Simulation summary

transition-state theory on r2SCAN+rVV10 predicts that the reaction O-[C3H9Si]* + InCp → O-In* + [C3H9Si]C5H5 (InCp = (cyclopentadienyl)indium) at a full inhibitor layer of (dimethylamino)trimethylsilane (bound by SiMe3(NMe2) + H* → SiC3H9* + C2H7N; 2.5 per nm²) on amorphous HfO<sub>2</sub> film surface with an areal OH density of 6.7/nm² (1.19 nm² cell, gas at 10 Pa) (remark: not checked against measurements; a higher saddle may lie on the way; from a constrained structure, not a true saddle; one patch of a glass that a learned potential made; with estimated vibrations) has a log10 of the site-normalised net rate (s⁻¹) at 150 °C, parallel reactions not considered of -24.1, a log10 of the site-normalised net rate (s⁻¹) at 250 °C, parallel reactions not considered of -19.5 and a log10 of the site-normalised net rate (s⁻¹) at 350 °C, parallel reactions not considered of -16.3.

transition-state theory on r2SCAN+rVV10 gives the reaction Mo(CO)6 → Mo(CO)5* + CO* at a full inhibitor layer of trimethoxy(propyl)silane (bound by Si(nPr)(OMe)3 → SiC5H13O2* + CH3O*; 1.7 per nm²) on bare TiN(100) slab (1.78 nm² cell, gas at 10 Pa) (remark: not checked against measurements; an unconfirmed saddle; the product can fall back, so it assumes a further step that takes 1 s; with estimated vibrations) a log10 of the site-normalised net rate (s⁻¹) at 150 °C, parallel reactions not considered of -8.3, a log10 of the site-normalised net rate (s⁻¹) at 250 °C, parallel reactions not considered of -9.7 and a log10 of the site-normalised net rate (s⁻¹) at 350 °C, parallel reactions not considered of -10.7.

transition-state theory on optB88-vdW//r2SCAN+rVV10 gives the reaction [C2H3O2]* + Ru(PhEt)(Et-chd) → [C2H3O2]Ru(PhEt)* + Et-chd (Ru(PhEt)(Et-chd) = (1-ethyl-1,4-cyclohexadiene)(ethylbenzene)ruthenium) at a full inhibitor layer of acetic acid (bound by AcOH → C2H3O2* + ½ H2; 6.7 per nm²), less one molecule per cell, on bare Cu(111) (1.48 nm² cell, gas at 10 Pa) (remark: not checked against measurements; from a constrained structure, not a true saddle; the products lie above the transition state; with estimated vibrations) a log10 of the site-normalised net rate (s⁻¹) at 150 °C, parallel reactions not considered of -13.1, a log10 of the site-normalised net rate (s⁻¹) at 250 °C, parallel reactions not considered of -9.7 and a log10 of the site-normalised net rate (s⁻¹) at 350 °C, parallel reactions not considered of -7.5.

transition-state theory on r2SCAN+rVV10 gives the reaction [C5H14NSi]* + Cu(hfac)2 → hfac* + [C5H14NSi]Cu(hfac)* (Cu(hfac)2 = bis(hexafluoroacetylacetonato)copper) at a full inhibitor layer of (dimethylamino)trimethylsilane (bound by SiMe3(NMe2) → SiC5H14N* + ½ H2; 1.9 per nm²) on clean Ru(0001) (1.57 nm² cell, gas at 10 Pa) (remark: not checked against measurements; from a constrained structure, not a true saddle; the adsorbed precursor is ionized, so this holds only at about one per cell; the product can fall back, so it assumes a further step that takes 1 s; with estimated vibrations) a log10 of the site-normalised net rate (s⁻¹) at 150 °C, parallel reactions not considered of 1.3, a log10 of the site-normalised net rate (s⁻¹) at 250 °C, parallel reactions not considered of -1.5 and a log10 of the site-normalised net rate (s⁻¹) at 350 °C, parallel reactions not considered of -4.1.

transition-state theory on HSE06-D3(BJ)//r2SCAN+rVV10 gives the reaction O-H* + MoO2Cl2 → O-MoO2Cl* + HCl at a full inhibitor layer of 3-hexyne (bound by hexyne + H* → C6H11*; 2.7 per nm²), less one molecule per cell, on amorphous WO3 with 4.1 OH per nm² (a model of tungsten's native oxide) (1.46 nm² cell, gas at 10 Pa) (remark: not checked against measurements; one patch of a glass that a learned potential made; the top may be a constrained point on the way into the layer; with estimated vibrations) a log10 of the site-normalised net rate (s⁻¹) at 250 °C, parallel reactions not considered of 0.3, a log10 of the site-normalised net rate (s⁻¹) at 400 °C, parallel reactions not considered of 0.1 and a log10 of the site-normalised net rate (s⁻¹) at 550 °C, parallel reactions not considered of 0.0.

transition-state theory on r2SCAN+rVV10 predicts that the reaction [C6H6N]* + WOCl4 → Cl* + [C6H6N]WOCl3 at a full inhibitor layer of aniline (bound by aniline + OH* → C6H6N* + H2O; 4.5 per nm²) on amorphous Al<sub>2</sub>O<sub>3</sub> film surface with an areal OH density of 7.2/nm² (1.11 nm² cell, gas at 10 Pa) (remark: not checked against measurements; from a constrained structure, not a true saddle; one patch of a glass that a learned potential made; the constraint may raise the top; the slab has a lower form; with estimated vibrations) has a log10 of the site-normalised net rate (s⁻¹) at 250 °C, parallel reactions not considered of -16.9, a log10 of the site-normalised net rate (s⁻¹) at 400 °C, parallel reactions not considered of -13.2 and a log10 of the site-normalised net rate (s⁻¹) at 550 °C, parallel reactions not considered of -10.8.

transition-state theory on r2SCAN+rVV10 predicts that the reaction Hf(NMe2)4 → C8H23HfN4* + H* (by C-H scission, on the surface's metal atoms; Hf(NMe2)4 = tetrakis(dimethylamido)hafnium) on bare TaN(100) (cubic, distorted) (1.54 nm² cell, gas at 10 Pa) (remark: this method missed its lab check on sticking probabilities; a structure isn't fully relaxed; assumes that the H is carried off; includes a rearrangement of the surface; the ideal slab's distortion is peculiar to this cell) has a log10 of the site-normalised net rate (s⁻¹) at 150 °C, parallel reactions not considered of 1.6, a log10 of the site-normalised net rate (s⁻¹) at 250 °C, parallel reactions not considered of 3.4, a log10 of the site-normalised net rate (s⁻¹) at 350 °C, parallel reactions not considered of 4.0 and a log10 of the site-normalised net rate (s⁻¹) at 450 °C, parallel reactions not considered of 4.0.

transition-state theory on ωB97M-V//r2SCAN+rVV10 predicts that the reaction O-H* + SiH2I2 → O-SiHI2* + H2 at a full inhibitor layer of (dimethylamino)trimethylsilane (bound by SiMe3(NMe2) + H* → SiC3H9* + C2H7N; 2.8 per nm²) on amorphous SiO<sub>2</sub> film surface with an areal OH density of 4.1/nm² (1.45 nm² cell, gas at 10 Pa) (remark: not checked against measurements; one patch of a glass that a learned potential made; the slab has a lower form; with estimated vibrations) has a log10 of the site-normalised net rate (s⁻¹) at 250 °C, parallel reactions not considered of -18.3, a log10 of the site-normalised net rate (s⁻¹) at 400 °C, parallel reactions not considered of -14.4 and a log10 of the site-normalised net rate (s⁻¹) at 550 °C, parallel reactions not considered of -12.0.

transition-state theory on optB88-vdW//r2SCAN+rVV10 gives the reaction Ru(acac)2(CO)2 → Ru(acac)2(CO)* + CO (Ru(acac)2(CO)2 = bis(acetylacetonato)dicarbonylruthenium) on amorphous Si3N4 with 4.3 NH2 and 4.3 NH per nm² (2.33 nm² cell, gas at 10 Pa) (remark: r2SCAN+rVV10 missed its lab check on sticking probabilities; its edge-sharing tetrahedra may be unusually reactive; one patch of a glass that a learned potential made; the saddle may be that of another motion; the slab has a lower form; with estimated vibrations) a log10 of the site-normalised net rate (s⁻¹) at 150 °C, parallel reactions not considered of -13.8, a log10 of the site-normalised net rate (s⁻¹) at 250 °C, parallel reactions not considered of -12.1, a log10 of the site-normalised net rate (s⁻¹) at 350 °C, parallel reactions not considered of -10.9 and a log10 of the site-normalised net rate (s⁻¹) at 450 °C, parallel reactions not considered of -10.0.

transition-state theory on ωB97M-V//r2SCAN+rVV10 predicts that the reaction O-H* + MoO2Cl2 → O-MoO2Cl* + HCl at a full inhibitor layer of butanethiol (bound by BuSH + OH* → C4H9S* + H2O; 3.0 per nm²) on hydroxylated monoclinic ZrO2(-111), with 4.5 bridging OH per nm² (1.33 nm² cell, gas at 10 Pa) (remark: not checked against measurements; from a constrained structure, not a true saddle; the products lie above the transition state; the separated products may be too high; with estimated vibrations) has a log10 of the site-normalised net rate (s⁻¹) at 250 °C, parallel reactions not considered of 0.0, a log10 of the site-normalised net rate (s⁻¹) at 400 °C, parallel reactions not considered of 2.9 and a log10 of the site-normalised net rate (s⁻¹) at 550 °C, parallel reactions not considered of 3.1.

transition-state theory on rev-vdW-DF2//r2SCAN+rVV10 gives the reaction Hf(NMe2)4 → Hf(NMe2)3* + NMe2* (Hf(NMe2)4 = tetrakis(dimethylamido)hafnium) at a full inhibitor layer of butylphosphonic acid (bound by BuPO3H2 → PC4H10O3* + ½ H2; 4.8 per nm²), less one molecule per cell, on bare Pt(111) (1.67 nm² cell, gas at 10 Pa) (remark: not checked against measurements; a surface atom is drawn up, over an unknown barrier; from a constrained structure, not a true saddle; the final products' energy is unknown; the reference layer relaxed to a lower form; with estimated vibrations) a log10 of the site-normalised net rate (s⁻¹) at 150 °C, parallel reactions not considered of -47.2, a log10 of the site-normalised net rate (s⁻¹) at 250 °C, parallel reactions not considered of -39.6 and a log10 of the site-normalised net rate (s⁻¹) at 350 °C, parallel reactions not considered of -34.4.

transition-state theory on HSE06-D3(BJ)//r2SCAN+rVV10 predicts that the reaction Ge-H* + MoOCl4 → Ge-MoOCl3* + HCl on H-passivated Ge(100)-2×1 with each dimer atom bonded to one H (1.28 nm² cell, gas at 10 Pa) (remark: r2SCAN+rVV10 missed its lab check on sticking probabilities; an electron probably moves on adsorption; its electronic state is in doubt; the path was followed in a higher electronic state; with estimated vibrations) has a log10 of the site-normalised net rate (s⁻¹) at 150 °C, parallel reactions not considered of 1.8, a log10 of the site-normalised net rate (s⁻¹) at 250 °C, parallel reactions not considered of 2.2, a log10 of the site-normalised net rate (s⁻¹) at 350 °C, parallel reactions not considered of 1.9 and a log10 of the site-normalised net rate (s⁻¹) at 450 °C, parallel reactions not considered of 1.6.